Compound, Symmetry, System, experiment, Functional, Result
CaPbTi2O6, P4mm, +0.75% uniaxial strain along [110], -, DFT (PBE), unit-cell parameter a 5.396 Å; cell length c 4.609 Å; mass density 5.433 g/cm3; average nearest-neighbor distance 1.977 Å; distance from lead to the closest atom in its first coordination shell 2.488 Å; longest center-to-vertex distance in the Pb coordination polyhedron 2.804 Å
In2Ga3AuSb6, P3m1, -, -, DFT-LDA, unit-cell parameter a 4.350 Å; cell length c 21.53 Å; mass density 6.431 g/cm3; average nearest-neighbor distance 2.647 Å
trigonal AsGa₂In₄Sb₅, P3m1, -, -, DFT (PBEsol), unit-cell parameter a 4.449 Å; cell length c 22.04 Å; mass density 5.637 g/cm3; average nearest-neighbor distance 2.687 Å
orthorhombic CHf₄N₃, Pmmm, -1.2% strain applied along the [001] axis, -, DFT (PBE), unit-cell parameter a 3.249 Å; b-axis lattice constant 4.556 Å; cell length c 6.385 Å; mass density 13.49 g/cm3; average nearest-neighbor distance 2.264 Å; distance from hafnium to the closest atom in its first coordination shell 2.259 Å
monoclinic ordered Cd₀.₅Hg₀.₅S, Cm, +1% strain applied along the [100] axis, -, r2SCAN meta-GGA, unit-cell parameter a 15.58 Å; b-axis lattice constant 4.176 Å; cell length c 7.234 Å; mass density 6.048 g/cm3; average nearest-neighbor distance 2.555 Å; distance from cadmium to the closest atom in its first coordination shell 2.548 Å
trigonal As₃Ga₅InP₃, P3m1, at 4.5 gigapascals, -, DFT (PBE), unit-cell parameter a 3.950 Å; cell length c 19.38 Å; mass density 4.952 g/cm3; average nearest-neighbor distance 2.384 Å; distance from arsenic to the closest atom in its first coordination shell 2.426 Å; longest center-to-vertex distance in the As coordination polyhedron 2.606 Å
tetragonal NbO₆Sr₂Zr, P4/mmm, at 9 gigapascals, -, r2SCAN meta-GGA, unit-cell parameter a 4.030 Å; cell length c 8.066 Å; mass density 5.773 g/cm3; average nearest-neighbor distance 2.168 Å; average Zr-site bond length (6 nearest neighbors) 2.029 Å
trigonal SnTe₄Zr, P-3m1, "biaxial ε_∥ = +0.5%, (0001) plane", -, r2SCAN+D3(BJ), unit-cell parameter a 4.072 Å; cell length c 13.38 Å; mass density 6.227 g/cm3; average nearest-neighbor distance 2.927 Å; distance from tin to the closest atom in its first coordination shell 2.935 Å; longest center-to-vertex distance in the Sn coordination polyhedron 2.935 Å
trigonal AlB₃N₂P₂, P3m1, -, -, DFT (PBEsol), unit-cell parameter a 3.030 Å; cell length c 9.997 Å; mass density 3.120 g/cm3; average nearest-neighbor distance 1.791 Å
tetragonal InO₆Pb₂V, P4/mmm, -, -, DFT-LDA, unit-cell parameter a 3.976 Å; cell length c 7.868 Å; mass density 9.027 g/cm3; average nearest-neighbor distance 2.078 Å
monoclinic ordered Hg₀.₃₇₅Zn₀.₆₂₅S, Pm, +1% strain applied along the [010] axis, -, DFT-LDA, unit-cell parameter a 6.743 Å; b-axis lattice constant 3.894 Å; cell length c 12.70 Å; mass density 5.900 g/cm3; average nearest-neighbor distance 2.337 Å; distance from mercury to the closest atom in its first coordination shell 2.489 Å
cubic perovskite BaO₃Ti, -, +2% strain applied along the [111] axis, "unstrained BaO3Ti (cubic perovskite, Pm-3m): a = 4 Å; unstrained BaO3Ti (cubic, Pm-3m): density = 6.017 g/cm³ (above 393 K)", DFT (PBE), unit-cell parameter a 4.050 Å; mass density 5.832 g/cm3; average nearest-neighbor distance 2.188 Å; distance from oxygen to the closest atom in its first coordination shell 2.025 Å; longest center-to-vertex distance in the O coordination polyhedron 2.025 Å; strain averaged over the two transverse directions -0.388 %